Q: What does r2SCAN give for LiMgN (lithium magnesium nitride) [F-43m, no. 216] (ISPIN = 1)?
A: The bulk elastic modulus is 108 GPa.